{"compound": "KYMnSe3", "space_group": "Cmcm", "method": "r2SCAN+rVV10", "me* [m₀]": 3.10}
{"compound": "CuAuTe2", "space_group": "I-42d", "method": "r2SCAN+rVV10", "absorptive part of the interband relative permittivity at 0.5 eV": 44, "absorptive part of the interband relative permittivity at 0.75 eV": 25, "absorptive part of the interband relative permittivity at 1 eV": 15, "absorptive part of the interband relative permittivity at 1.25 eV": 7.2, "absorptive part of the interband relative permittivity at 1.5 eV": 4.1, "absorptive part of the interband relative permittivity at 2 eV": 1.5}
{"compound": "FeBr2Cl", "space_group": "Imm2", "method": "r2SCAN+U+rVV10", "me* [m₀]": 16.00}
{"compound": "ZrTiO4", "space_group": "C2/m", "method": "r²SCAN", "elastic stiffness constant C11 [GPa]": 283, "elastic stiffness constant C12 [GPa]": 121, "elastic stiffness constant C13 [GPa]": 124, "elastic stiffness constant C22 [GPa]": 248, "elastic stiffness constant C23 [GPa]": 121, "elastic stiffness constant C33 [GPa]": 335}
{"compound": "SrCrF5", "space_group": "P212121", "method": "r2SCAN+U", "average volume of strontium atoms by Bader partitioning [Å^3]": 16.8, "average volume of chromium atoms by Bader partitioning [Å^3]": 7.4, "average volume of fluorine atoms by Bader partitioning [Å^3]": 13.7}
{"compound": "TlHP2O6", "space_group": "P-1", "method": "r²SCAN", "number of electrons in occupied 3p states per P atom": 1.2, "occupied P 3p band center relative to the valence band maximum [eV]": -6.22, "number of electrons in occupied 2p states per O atom": 5.0, "occupied O 2p band center relative to the valence band maximum [eV]": -3.46}
{"compound": "Rb3Ce3PuS8", "space_group": "R-3m", "method": "r2SCAN+rVV10", "average Rb Bader charge [e]": 0.81, "average Ce Bader charge [e]": 1.93, "average Pu Bader charge [e]": 1.89, "average S Bader charge [e]": -1.27}
{"compound": "Na2Sr7Al6F34", "space_group": "C2/m", "method": "r²SCAN", "closest Al–F contact distance [angstrom]": 1.78, "closest Na–F contact distance [angstrom]": 2.16, "closest Sr–F contact distance [angstrom]": 2.41}
{"compound": "NdCoGe3", "space_group": "I4mm", "method": "r²SCAN", "mean interband ε″ (800–2500 nm)": 34}
{"compound": "Rb3PrTb2S6", "space_group": "C2/m", "method": "r2SCAN+rVV10", "remark": "4f levels left out", "calculated Eg [eV]": 2.56}
{"compound": "Rb2Sc3F11", "space_group": "P21/m", "method": "r²SCAN", "convex hull distance ΔE_hull [meV atom⁻¹]": 5, "crystal binding energy relative to isolated atoms [eV per atom]": 5.45, "D_calc [g/cc]": 3.51}
{"compound": "Y6SiP2Te3", "space_group": "C2/m", "method": "r2SCAN+rVV10", "Y 4d partial density of states at the Fermi level per eV per Y atom": 0.54, "Si 3p partial density of states at the Fermi level per eV per Si atom": 0.11, "P 3p partial density of states at the Fermi level per eV per P atom": 0.056, "Te 5s partial density of states at the Fermi level per eV per Te atom": 0.003, "Te 5p partial density of states at the Fermi level per eV per Te atom": 0.080}